[TASK] Cd2 Hg1 S1 Se2 (No. 36): calculated direct band gap = 1.416 eV
[HISS+SOC] LiBaGaP2 (C2/m), (110) surface, 7.6 Å film: calculated direct band gap = 1.963 eV
[PBEsol+D3(BJ)] cubic K2GeF6(111) surface, 14.2 Å thick: calculated direct band gap = 6.384 eV
[HSE12s] In1 S3 Si1 (No. 162), 2D form, 2-layer: calculated direct band gap = 2.951 eV
[TASK] At2 Pb1 (No. 166): calculated direct band gap = 2.852 eV
[rSCAN] lanthanum tantalum oxide (LaTaO4) (No. 88), (101) surface plane, 9.7 Å thick: calculated direct band gap = 4.781 eV
[HSEsol] Li1 Na1 O4 Se1(100) surface (No. 82), 5.3 Å thick: calculated direct band gap = 6.188 eV
[HSE06 hybrid DFT] Br1 H1 S1 Sr1(11-20) surface (No. 186), 7.0 Å thick: calculated direct band gap = 4.287 eV